According to PBEsol, a neutral Se vacancy (site 1 of 5) in TeSe5 (P1) (30-atom cell, Se-rich) has a defect formation energy of 0.92 eV.
According to PBE, Ga2SbP (P-4m2) has a mass density of 4.820 g/cm^3, an average nearest-neighbor distance ⟨d_NN⟩ of 2.496 angstrom, an average distance between P and its 4 nearest neighbours of 2.451 angstrom and an average distance between Sb and its 4 nearest neighbours of 2.631 angstrom.
According to PET-OMat-S (machine-learned potential), CoPd (Pmmm, orthorhombic) has an enthalpy of formation of 0.03 eV atom⁻¹.
At the PW91 level, ordered Nb3Al0.5Ga0.5 (Pm-3, cubic) shows an electronic density of states near the Fermi level (within about 0.4 eV) of 1.290 states/eV per atom and an excess enthalpy over a mechanical mixture of Pm-3n Nb3Ga and Pm-3n Nb3Al of -3.646 meV/atom.
According to PBEsol, Ti3AlC (Pm-3m) has an electronic density of states near the Fermi level (within about 0.4 eV) of 0.641 states/eV per atom.
According to WC, Cu3Ni (Pm-3m, cubic) has an electronic density of states near the Fermi level (within about 0.4 eV) of 0.554 states/eV per atom.
At the PBE level, the (111) surface of W (Pm-3n, cubic) (6.9 Å thick film) (remark: doubtful: it includes the strain energy of another functional's geometry) shows a surface energy per unit area of 3.58 J m⁻². In the lab, W (Im-3m) shows a mean surface energy of 2.9 J/m² (crystal-vapor).
At the PBEsol level, a neutral ruthenium-on-iridium antisite in RuIrO4 (Cmmm, orthorhombic) (biaxially strained by -1.5% in the (100) plane (tetragonal {110}), cell of 24 atoms, relative to the elemental phases) (remark: doubtful) shows a defect formation energy of -0.84 eV.